* MgF2(110), reaction Mg* + 2 F* + 2 NH3(g) → Mg vacancy + MgF2(NH3)2(g) at a top Mg atom (originally bonded to 5 F), 1.58 nm² cell: r²SCAN+rVV10 (remark: not checked against measurements) total reaction energy per atom removed 3.90 eV
* tetragonal polymorph of Hf0.5Zr0.5O2 (P42/nmc) with cerium replacing 6.25% of the host cations, in-plane cell vectors of the polar phase's (001) plane scaled by -2% biaxial strain, own orientation of lowest energy, one special quasi-random Hf15Zr15Ce2O64 cell: HSE06 on r²SCAN+rVV10 geometries (remark: not checked against measurements) offset of the highest occupied level from that of the polar Pca2_1 film, aligned at the anions -0.17 eV, CBM position referenced to the CBM of the polar Pca21 film, using anion alignment 0.03 eV
* perovskite-type SrZrO3, biaxially strained (110) film, ε = -2%, Pnma structure, apc ≤ bpc, single domain, clamped (constant strain), T = 0 K: r²SCAN+rVV10 with its own Born charges and ε∞ (remark: not checked against measurements) static εr (E ∥ a) 29.9, static permittivity in the b direction 29.9, total (ionic + electronic) dielectric constant in the c direction 25.2
* O adsorbed on Al/Rh-terminated RhAl(110), O coverage 5.3 atoms/nm² (4 per cell), most weakly bound adatom at its most stable site, the rest staying adsorbed: rev-vdW-DF2 O vib. freq. (fixed host, min. of 3 modes) 177 1/cm, middle of the three vibrational frequencies of O (host atoms fixed) 472 1/cm, highest of the three vibrational frequencies of O (host atoms fixed) 561 1/cm
* gas-phase ion-pair formation e⁻ + AlH(SiMe3) → AlH⁻ + SiMe3⁺ + e⁻: CCSD(T)//ωB97X-D3(BJ) (remark: not checked against measurements) thermochemical threshold at 0 K 7.55 eV
* cubic ruthenium aluminide (RuAl) (Pm-3m), under uniaxial tension along [221], all other stress components relaxed: GGA-PBEsol (remark: past the first instability in r2SCAN) tensile stress (true) at 15% extension 25.7 GPa, tensile stress (true) at 17.5% extension 26.4 GPa, tensile stress (true) at 20% extension 26.4 GPa, tensile stress (true) at 22.5% extension 26.1 GPa, tensile stress (true) at 25% extension 25.8 GPa
* β-molybdenum disilicide (P6222), titanium interstitial (Ti(i)), each chemical potential set to the energy per atom of the pure element: rev-vdW-DF2 with HSE06 band edges (remark: an unsure finite-size correction; a lower state may be missing; not checked against measurements) E_form (EF at midgap) 6.94 eV, stable charge state q at midgap EF 0.00 e
* nitrided SiO2 on Si(001), Si atom (bonded to 1 H at 1.50 Å, 1 N at 1.75 Å and 2 Si at 2.33 to 2.35 Å; bonded to the added H; 1.3 Å into the Si from the interface) at a regular Si-Si bond with added H (charge -1; 1.2 Å into the Si from the interface) in a stack: HSE06 ΔSCF (remark: atoms' shifts narrowly missed their lab check; one small model of the interface; atoms move off their sites; the frozen core made Si's shifts 12% too large in test molecules) Si 2p BE shift (zero at the mean line inside defect-free Si) 0.35 eV
* monoclinic (P21/c) ZrO2 with Mg on 3.12% of the cation sites and compensating vacancies on 1.56% of the O sites, clamped to the polar phase's (001) plane at +3% biaxial strain, in its own lowest orientation, one quasi-random Zr31MgO63 cell: GGA-PBEsol (remark: not checked against measurements) energy referenced to the polar Pca21 film -110.9 meV per formula unit
* sodium ad-atom on a single freestanding sheet of 2H-phase MoTe2: r²SCAN+rVV10 (remark: such values missed their lab check) (1+/0) CTL above the VBM 0.86 eV, (1+/0) CTL below the CBM 0.31 eV, vacuum-aligned ε(+1/0) -4.21 eV, (0/1−) CTL above the VBM 1.40 eV, (0/1−) CTL below the CBM -0.23 eV, vacuum-aligned ε(0/-1) -3.67 eV
* rutile GeO2 (P42/mnm), N on O's site, charge +2, spin 1/2, about C1 symmetry, nucleus: Ge with 5 O at 1.83 to 1.91 Å and 1 N at 2.04 Å, 2.04 Å from the atom with the most spin: DD-PBE0 on HSE06 geometries (remark: this charge is never the stable one) ⁷³Ge quadrupolar coupling constant 14.7 MHz, spin density integrated over the atom's Voronoi cell -0.004 electrons
* amorphous InGaZnO4 generated with a cooling rate of 270 K/ps, In atom (bonded to 6 O at 2.08 to 2.49 Å), no defects, quench #4: r²SCAN with semicore states (remark: such values missed their lab check, which had only other elements; a learned potential made the glass) ¹¹⁵In NQCC (C_Q) -209 MHz
* clean Ru(0001) surface, tricarbonyl(1,3-cyclohexadiene)ruthenium adsorbed on a full inhibitor layer of ethanol (bound by EtOH → C2H5O* + ½ H2; 5.7 per nm²), 1.57 nm² supercell: r²SCAN+rVV10 (remark: not checked against measurements; it binds more strongly between the inhibitors) non-dissociative adsorption energy (negative if bound) -0.48 eV
* c-indium(III) oxide, indium-site manganese (MnIn), charge +1, spin 3/2, on the In site with 6 O at a mean 2.18 Å, about S6 symmetry, nucleus: O with 1 Mn at 1.96 Å and 3 In at 2.21 to 2.28 Å, 1.96 Å from the atom with the most spin, mean of 6 alike: PBEsol on HSE06 geometries isotropic ¹⁷O hyperfine constant A_iso -0.67 MHz, ¹⁷O anisotropic HFCC A_aniso (A∥ = A_iso + 2A_aniso) 2.54 MHz, ¹⁷O NQCC -3.42 MHz, spin density integrated over the atom's Voronoi cell 0.006 electrons
* the reaction cyclo[C(CHCH3)CHCHCHCH]* → cyclo[C(CHCH2)CHCHCHCH]* + H* on Mo(110): harmonic transition-state theory on r²SCAN+rVV10//rev-vdW-DF2 (remark: the same calculation in rev-vdW-DF2 missed its lab check on barriers) lg(k_fwd/s⁻¹) at 200 °C 10.9, lg(k_fwd/s⁻¹) at 300 °C 11.2, lg(k_fwd/s⁻¹) at 400 °C 11.5, 300 °C reverse rate constant per site at unit coverages, log10(k/s⁻¹) 3.2, log10 of the reactive sticking coefficient at 300 °C 0.0
* silicon (Si), interstitial silicon (Si(i)), charge +1, spin 1/2, about C3v symmetry, nucleus: Si with 6 Si at 2.41 to 2.53 Å, part of the defect and with the most spin: r²SCAN on HSE06 geometries (remark: this charge is never the stable one) spin density integrated over the atom's Voronoi cell 0.237 electrons
* abstraction reaction Al(CH3)2Cl + H → Al(CH3)2 + HCl in the gas phase: transition-state theory with Eckart tunneling on CCSD(T)//ωB97X-D3(BJ) (remark: this method's rates of abstraction were about tenfold off measurements) log10 k at 100 °C (high-pressure limit, k in cm³ molecule⁻¹ s⁻¹) -21.6, log10 k at 200 °C (high-pressure limit, k in cm³ molecule⁻¹ s⁻¹) -19.3, log10 k at 300 °C (high-pressure limit, k in cm³ molecule⁻¹ s⁻¹) -17.8, log10 k at 400 °C (high-pressure limit, k in cm³ molecule⁻¹ s⁻¹) -16.7
* neutral Sb atom interacting with a neutral Lu atom in vacuum, in the lowest electronic state located: scalar-relativistic r²SCAN energy separation of the two lowest-lying electronic configurations found at an internuclear distance of 1.5 Å 0.40 eV, energy separation of the two lowest-lying electronic configurations found at an internuclear distance of 1.6 Å 0.81 eV, energy separation of the two lowest-lying electronic configurations found at an internuclear distance of 1.8 Å 0.94 eV, energy separation of the two lowest-lying electronic configurations found at an internuclear distance of 2 Å 0.95 eV, energy separation of the two lowest-lying electronic configurations found at an internuclear distance of 2.4 Å 0.58 eV
* gas-phase dissociation TiCl3(OEt) → TiCl2(OEt) + Cl: r²SCAN-D4//ωB97X-D3(BJ) (remark: not checked against measurements) bond dissociation energy D_0 4.30 eV
* Ni/Si-terminated NiSi(111): SiI2OC(CH3)(CHC(CH3)(O))* -> SiIOC(CH3)(CHC(CH3)(O))* + I*: r²SCAN+rVV10//rev-vdW-DF2 (remark: the same calculation in rev-vdW-DF2 missed its lab check; no saddle was found on the path) activation energy along the proposed path, from the adsorbed reactant 0.33 eV
* thermal Rh ALD recipe on Rh(111) with a Rh(HFAC)(CO)2 dose, then a dose of O2, then one of NH3, doses: 10 Pa for 2 s then 100 Pa for 10 s then 100 Pa for 10 s, with 5 s purges, hfac: hexafluoroacetylacetonate: a mean-field microkinetic model on r²SCAN+rVV10//rev-vdW-DF2 (worse than guessing on published processes) (remark: this model missed its lab check; the model has no sink for the precursor's carbon, so any that stays limits growth; the slab's lower magnetic state isn't used; self-limited growth) net growth per cycle of rhodium at a deposition temperature of 400 °C 5.1 atoms/nm²
* unsupported 4-cation-layer HfO2 (110) slab cleaved from the tetragonal P42/nmc phase, hkl in the 3.6 × 3.6 × 5.2 Å cell setting, 2 H2O/26 Å² adsorbed on each face: LDA on r²SCAN+rVV10 geometries (remark: not checked against measurements; sensitive to the arrangement of H) absolute value of the vacuum-level discontinuity across the film 0.00 eV
* gas-phase formation of Ti(C2H5)F3 and Al(C2H5)2F from TiF4 and Al(C2H5)3 via ligand exchange: transition-state theory with Eckart tunneling on r²SCAN-D4//ωB97X-D3(BJ) (remark: not checked against measurements; overstated, as the saddle lies below the reactants) log10 k at 100 °C (high-pressure limit, k in cm³ molecule⁻¹ s⁻¹) -9.6, log10 k at 200 °C (high-pressure limit, k in cm³ molecule⁻¹ s⁻¹) -10.0, log10 k at 300 °C (high-pressure limit, k in cm³ molecule⁻¹ s⁻¹) -10.7, log10 k at 400 °C (high-pressure limit, k in cm³ molecule⁻¹ s⁻¹) -11.2
* CH3CH2OH(ads) → CH3CH2O(ads) + H(ads) on the Ir(111) surface: harmonic transition-state theory on optB88-vdW//rev-vdW-DF2 (remark: the same calculation in rev-vdW-DF2 missed its lab check on barriers) lg(k_fwd/s⁻¹) at 200 °C 6.5, lg(k_fwd/s⁻¹) at 300 °C 7.6, lg(k_fwd/s⁻¹) at 400 °C 8.3, 300 °C reverse rate constant per site at unit coverages, log10(k/s⁻¹) 7.9, log10 of the reactive sticking coefficient at 300 °C -2.2
* cubic scandium trialuminide (Al3Sc) (Pm-3m), vacancy-assisted chromium migration, Al sublattice, paired with V_Al, rich limits at the elemental references or the onset of spontaneous vacancy formation, other compounds not considered: r²SCAN (remark: this method missed its lab check; diffusion in real samples may be far faster) activation energy of diffusion with equilibrium vacancies, Al-rich 2.74 eV, activation energy of diffusion with equilibrium vacancies, Sc-rich 2.09 eV
* Mg adatom on free-standing graphene with a divacancy: r²SCAN+rVV10 (remark: this method missed its lab check) E_sheet + E_free atom − E_sheet+atom at the most stable site 1.98 eV, penetration transition-state energy vs. free atom -1.07 eV, lowest-energy-site energy with respect to bulk magnesium -0.17 eV, energy change on moving one Mg atom from the bulk to the transition state for crossing the sheet 0.74 eV, energy relative to an adatom on the pristine sheet at its deepest site -1.84 eV, energy at the top of the pass-through path measured from the adatom state on the pristine monolayer -0.93 eV
* beta-silicon carbide, silicon-site gallium (GaSi), [defect] = 1×10²⁰ cm⁻³, q = -1, ignoring scattering from mobile carriers: PBEsol (partly with r²SCAN force constants) + T-matrix and Boltzmann transport (remark: the same calculation in r2SCAN missed its lab check on dopants that give free carriers; the defect's scattering is probably a little low; may not be converged in the phonon mesh) κL at 200 K 351 W/m·K, κL at 400 K 179 W/m·K, κL at 600 K 124 W/m·K
* gaseous Sn(OEt), name: ethoxotin: binary-encounter-Bethe (BEB) theory on Hartree-Fock orbitals with an ωB97M-V threshold (remark: not checked against measurements) total electron-impact ionization cross section at 50 eV 10.9 Å², total electron-impact ionization cross section at 70 eV 11.2 Å², total electron-impact ionization cross section at 100 eV 10.7 Å², total electron-impact ionization cross section at 200 eV 8.34 Å², total electron-impact ionization cross section at 500 eV 4.82 Å², total electron-impact ionization cross section at 1000 eV 2.91 Å²
* NH2/NH3-terminated AlN(0001), with NH2 on 3/4 and NH3 on 1/4 of the topmost Al atoms, (1,3-cyclohexadiene)(p-cymene)ruthenium adsorbed, 1.00 nm² supercell: transition-state theory on HSE06-D3(BJ)//r²SCAN+rVV10 (remark: not checked against measurements; crowded by its periodic images; the polar slab has an unscreened field) Arrhenius activation energy for molecular desorption (250 °C) 0.85 eV, log10 of the first-order rate constant for molecular desorption in s⁻¹ at 150 °C 7.7, log10 of the first-order rate constant for molecular desorption in s⁻¹ at 250 °C 9.7, log10 of the first-order rate constant for molecular desorption in s⁻¹ at 350 °C 11.0, log10 of the first-order rate constant for molecular desorption in s⁻¹ at 450 °C 11.9
* the gas-phase ligand exchange Ir(acac)(CO)2 + SiH3N(CH3)2 → Ir(N(CH3)2)(CO)2 + SiH3OC(CH3)(CHC(CH3)(O)), acac: acetylacetonate: PW6B95-D3(BJ)//ωB97X-D3(BJ) (remark: not checked against measurements; a far lower saddle may exist) singlet TS enthalpy at 298 K with respect to the isolated reactants (step 1 of 2) 35.5 kJ/mol
* OH-terminated α-cristobalite SiO2(101) bearing 4.9 single Si–OH groups per square nanometer, O atom (in C3H11HfO3Si; bonded to Si and Hf) of the adsorbed product of the step Hf-O-H* + SiMe3(NMe2) → Hf-O-SiMe3* + HNMe2 (earlier: HfCl4 binds at O-H and loses Cl as HCl, then H2O replaces the grafted group's Cl with OH, releasing HCl (three times)), surface coverage 0.61 nm⁻²: r²SCAN on r²SCAN+rVV10 geometries (remark: the product may have lower forms) ground-state Bader charge of O -1.43 e, QTAIM charge of O in the presence of the core hole, including the hole's charge -0.82 e, adsorbate's uptake of Bader electrons in response to core ionisation (overstates the charge transfer) 0.15
* tetragonal magnesium (Mg) (I4/mmm): RPBE (remark: not checked against measurements; the lattice has imaginary phonons at 295 K in one or more functionals) (ρ₀λ)_a, constant mean free path 8.40 ×10⁻¹⁶ Ω m², (ρ₀λ)_c, constant mean free path 9.05 ×10⁻¹⁶ Ω m², (ρ₀λ)_avg, average over transport directions, constant mean free path 8.60 ×10⁻¹⁶ Ω m²